First-principles data

Task: estimate the rVV10 result for Al2Sn2Si2O11 in No. 2.
Answer: average volume per atom 14 A^3/atom

Task: estimate the HSE result for 3R-silver gallium oxide (uniaxially strained by +1% along [11-20]).
Answer: computed smallest valence-to-conduction band gap at the same k-point 3.427 eV, E(ε) − E(0) 0.773 meV per atom and axial stress under uniaxial loading (tensile positive) 2.035 GPa
Experiment gives unstrained AgGaO2 (β, cristobalite structure, Pna21) a band gap of 2.18 eV.

Q: What does SevenNet-0 (machine-learned potential) give for Ag2In in No. 63 (under biaxial strain of -0.75% in the (001) plane)?
A: The E(ε) − E(0) is 0.410 meV per atom and the direction-averaged in-plane stress σ_ip (positive for tension) is -0.432 GPa.

Task: estimate the HSE result for TaNb3W2Mo2 in No. 107.
Answer: N(E) within ~0.4 eV of E_F 0.610 states/eV per atom, polycrystalline shear modulus in the Voigt-Reuss-Hill approximation 66.58 GPa, VRH Young's modulus 183.3 GPa, max. Γ phonon freq. (computed cell) 267.2 cm-1, ΔH_mix relative to Ta2WMo (P4/mmm) and Nb2WMo (P4/mmm) -0.806 meV per atom and VRH Poisson's ratio 0.376

Q: What does v2-sregTM give for Cd4S2SeTe in No. 82?
A: The harmonic mean of the directional hole effective masses is 0.281 m₀.

Q: What does HSE12s give for Ti3Au in P4/mmm (+2% biaxial strain in the (001) plane, other dimensions held)?
A: The N(E) within ~0.2 eV of E_F is 0.564 states/eV per atom, the mean Fermi velocity ⟨v_F⟩ is 2.754 10⁵ m/s, the E(ε) − E(0) is 12.97 meV per atom and the direction-averaged in-plane stress σ_ip (positive for tension) is 5.865 GPa.

Task: estimate the GGA-PBEsol result for Ga7As6Sb in No. 160.
Answer: formation energy -0.3 eV per atom

Q: What does GGA-PBEsol give for ordered InP0.75Sb0.25 in No. 160?
A: The incompressibility is 58 GPa.

Q: What does GW (G0W0@r2SCAN) give for Cd2Zn2SeTe3 in No. 160?
A: The computed smallest valence-to-conduction band gap at the same k-point is 1.216 eV.

Q: What does GGA-PBEsol give for NaLuO2 in No. 194 (remark: without LO-TO splitting)?
A: The ω_max(Γ) is 505 cm-1.

Q: What does PBEsol+D3(BJ) give for Na5HBr3F in No. 8?
A: The average volume per atom is 20 A^3/atom.

Task: estimate the r²SCAN result for LaScNi2Ga2 in P-3m1.
Answer: volumetric mass density 6.636 g cm⁻³, average nearest-neighbor distance ⟨d_NN⟩ 2.654 Å, unit-cell parameter a 4.275 Å, length of lattice vector c 6.968 Å and average nearest-neighbor distance at the 10-coordinate Ga site 2.829 Å

Task: estimate the LDA result for InGaAl2N4 in No. 111.
Answer: harmonic mean of the directional hole effective masses 0.498 m₀

Q: What does PET-OMAD-S (machine-learned potential) give for ordered V5In0.5Ga0.5 in No. 12 (remark: without LO-TO splitting)?
A: The ω_max(Γ) is 321 cm-1.

Task: estimate the PET-OMat-S (machine-learned potential) result for TiIn3 in I4/mmm.
Answer: formation energy 0.0 eV per atom

Q: What does r²SCAN give for IrAg7 in No. 225?
A: The N(E) within ~0.2 eV of E_F is 0.360 states/eV per atom.

Task: estimate the r2SCAN+rVV10+SOC result for SrAuZn2Ga in I4mm.
Answer: average volume per atom 20 A^3/atom

Task: estimate the r2SCAN-L result for HfAu2Mg in No. 123.
Answer: average volume per atom 19 A^3/atom

Task: estimate the PET-MAD-S 1.6 (machine-learned potential) result for CaYIr2Ga in No. 44 (+1.5% shear deformation between [001] and [100]).
Answer: lowest q = 0 optical phonon frequency ν_opt (minus sign if imaginary) 84.72 cm-1

Task: estimate the r²SCAN result for ZrRh2Pd in No. 123 (with the lattice vectors of TiRh2Pd).
Answer: room-temperature resistivity 10 μΩ cm

Q: What does HSE give for KNa2Au3SbP in No. 160?
A: The formation energy is -0.5 eV per atom.

Q: What does r²SCAN give for CaAl2O4 in P21/m?
A: The minimum first-shell distance around O is 1.876 Å and the maximum distance from O to its first-shell neighbors is 1.993 Å.

Q: What does HSE12s give for TaPt in No. 166?
A: The computed E_gap is 0.0 eV.
Measurements on TaPt (phase not stated) find a band gap of 0 eV (a metal, no gap).

Task: estimate the optB88-vdW result for Ca4RuIrRh2N4 in No. 69.
Answer: N(E) within ~0.4 eV of E_F 0.466 states/eV per atom

Q: What does GGA-PBEsol give for BaSr3Au4Sb4 in No. 12 (remark: without LO-TO splitting)?
A: The ω_max(Γ) is 167 cm-1.

Task: estimate the r²SCAN result for Ti2IrSi3 in No. 123.
Answer: computed E_gap 0.0 eV

Q: What does PBEsol+DMFT give for Y2NiZnSi2 in No. 25?
A: The largest local d moment surviving at long times in the paramagnet is 0.057 Bohr magnetons, the largest instantaneous d-shell moment m_inst is 0.991 Bohr magnetons and the quasiparticle mass enhancement 1/Z is 1.068.

Task: estimate the GGA-PBEsol result for SrAg2Sn3 in P6/mmm.
Answer: N(E) within ~0.2 eV of E_F 0.405 states/eV per atom, polycrystalline shear modulus in the Voigt-Reuss-Hill approximation 11.37 GPa, VRH Young's modulus 31.96 GPa, elastic modulus C11 64.35 GPa, elastic modulus C12 48.49 GPa and elastic modulus C13 42.82 GPa

Task: estimate the r2SCAN+SOC result for Ba2Pd2TeSe in No. 12 (remark: doubtful: it includes the strain energy of another functional's geometry).
Answer: ΔH_mix relative to BaPdTe (P63/mmc) and BaPdSe (P63/mmc) 9.356 meV per atom

Task: estimate the HSE06+D3(BJ) result for ZrS2 (zirconium(IV) sulfide) in No. 166 (under biaxial strain of +3% in the (0001) plane).
Answer: computed E_gap 1.7 eV
When unstrained ZrS2 (P-3m1) is measured, the band gap is 1.82 eV.

Task: estimate the PBEsol+DMFT result for BaMnGe in No. 129 (at a pressure of 3 GPa).
Answer: computed E_gap 0.0 eV

Task: estimate the HSE result for Zr2InC in No. 8.
Answer: average volume per atom 18 A^3/atom